Calculated properties

At the DFT-PBEsol level, the V_Sc⁰ defect (14-fold site) in intermetallic Sc₆ZnAl₅ (Cmmm) (supercell of 36 atoms) shows a density of states within about 0.4 eV of the Fermi level of 0.556 states/eV per atom.

At the r2SCAN+D3(BJ) level, La₂TiIr₄Ge₃ (lanthanum titanium iridium germanide) (P4̄m2) shows a density of states within about 0.4 eV of the Fermi level of 0.630 states/eV per atom.

At the DFT (r2SCAN) level, the In_Nb defect in intermetallic NbCo₂ (Fd3̄m) (substituted fraction x = 1/8) shows a density of states within about 0.4 eV of the Fermi level of 1.055 states/eV per atom, a spin polarisation near the Fermi level of -12.73 %, a net spin moment of the cell of 27.29 μB and a largest spin moment on one atom of 1.743 μB.

According to DFT (r2SCAN), Pd substituting for Pt (site 1 of 2) in D024 TiPt3 (P63/mmc) (1 in 24) has a density of states within about 0.4 eV of the Fermi level of 0.486 states/eV per atom.